When the (110) surface of TiRhCoAl in P4mm (8.5 Å film) is calculated with r2SCAN meta-GGA, the work function is 4.55 eV. We ran DFT (PBE) on the (100) facet of ordered Ta0.4Nb0.6N in C2, no. 5 (film 15.5 angstroms in thickness) and found that its work function is 3.21 eV. When the (001) facet of CoNi in Pmmn, no. 59 (film 8.5 angstroms in thickness) is calculated with DFT (PBEsol), the work function is 4.32 eV. We ran r2SCAN meta-GGA on the (100) surface of IrCu2Al3 in Cmmm (6.3 Å film) and found that its work function is 4.66 eV. We ran vdW-DF-cx on the (111) facet of CaF2-type CoSi2 (film 9.2 angstroms in thickness) and found that its work function is 5.29 eV. As measured, CoSi2 (Fm-3m) has a work function of 4.4 eV (approximate mid-value of reported values). We ran DFT (PBEsol) on the (100) facet of ZrCoNiSi2 in I-4m2, no. 119 (film 5.6 angstroms in thickness) and found that its work function is 4.57 eV. When the (100) surface of SrZrAg2Ga2 in Imm2 (6.4 Å film) is calculated with r2SCAN meta-GGA, the work function is 3.32 eV. When a 2D form of Ge2Si in I4/mmm, no. 139 (2-layer stack) is calculated with DFT-LDA, the work function is 4.76 eV. We ran r2SCAN meta-GGA on the (100) facet of Rb2PdAgF6 in I4/mmm, no. 139 (film 6.1 angstroms in thickness) and found that its work function is 5.46 eV. When a 2D form of PdNb2S6 in C2/m, no. 12 (2-layer stack) is calculated with vdW-DF-cx, the work function is 5.70 eV. When a thin (0001)-oriented layer of La (~9 Å thick, outermost La replaced by Ca) is calculated with DFT (PBE), the work function is 2.84 eV. When the (001) facet of RuNi2Si6 in Immm, no. 71 (film 5.8 angstroms in thickness) is calculated with r2SCAN meta-GGA, the work function is 5.02 eV. When a thin (11-20)-oriented layer of AsP (~9 Å thick, outermost As replaced by Si) is calculated with DFT (PBEsol), the work function is 5.01 eV. When the (100) facet of TiTaAl4 in P2/m, no. 10 (film 12.1 angstroms in thickness) is calculated with DFT (PBE), the work function is 4.11 eV. We ran vdW-DF on the (0001) facet of V3S4 in P6_3/m, no. 176 (film 6.4 angstroms in thickness) (remark: doubtful) and found that its work function is 4.71 eV. We ran DFT-LDA on the (11-20) facet of MoN in P6_3/mmc, no. 194 (film 7.1 angstroms in thickness) and found that its work function is 4.53 eV. Measurements on MoN (phase not stated) find a work function of 5.33 eV (capacitor top electrode material). When a sheet of SrZrTe6 in Amm2 (2 layers) is calculated with DFT-LDA (remark: doubtful), the work function is 4.53 eV. When a (001) film of Si (about 10 Å thick, with Ge for the outermost Si) is calculated with optB88-vdW, the work function is 4.30 eV. We ran DFT (PBE) on the (010) surface of PdNiGe2 in P21/m (5.3 Å film) and found that its work function is 4.45 eV. When the (11-20) surface of Si3C2Sn in P3m1 (3.5 Å film) is calculated with r2SCAN meta-GGA, the work function is 4.47 eV. When a thin (100)-oriented layer of ordered PtGe0.5Si0.5 (~7 Å thick ({110} of the parent tetragonal lattice)) is calculated with PW91, the work function is 4.93 eV. When the (11-20) surface of WC-type NbN in P-6m2 (8.9 Å film) is calculated with DFT (PBEsol), the work function is 4.14 eV. As measured, NbN (phase not stated) has a work function of 3.92 eV. We ran DFT (PBE) on the (100) facet of TiMoCo2Si2 in Pmn2_1, no. 31 (film 7.2 angstroms in thickness) and found that its work function is 4.53 eV. We ran DFT (PBEsol) on the (100) facet of HfVNiSi2 in I-4m2, no. 119 (film 5.6 angstroms in thickness) and found that its work function is 4.27 eV. When the (100) facet of rutile CrO2 (film 11.1 angstroms in thickness) is calculated with DFT (PBE), the work function is 6.15 eV. When a thin (010)-oriented layer of WZrSi2 (around 10 Å in thickness, indices relative to the ordered structure's axes) is calculated with revPBE, the work function is 3.06 eV. When the (010) facet of TiVSi4 in Amm2, no. 38 (film 5.2 angstroms in thickness) is calculated with revPBE, the work function is 4.20 eV. When the (110) facet of TaTiC2 in P4/mmm, no. 123 (film 8.8 angstroms in thickness) is calculated with DFT (PBEsol), the work function is 3.94 eV. We ran DFT (PBE) on a 2D form of Hf2ZrSn3Se12 and found that its work function is 5.94 eV. We ran DFT (PBEsol) on a thin (10-10)-oriented layer of TaN (with a thickness of about 8 Å) and found that its work function is 4.38 eV. When the (110) facet of Ti2CoAl3 in P4mm, no. 99 (film 8.2 angstroms in thickness) is calculated with r2SCAN meta-GGA, the work function is 4.19 eV. We ran DFT (PBE) on the (100) surface of Ru2CSi in P21 (4.4 Å film) and found that its work function is 4.33 eV.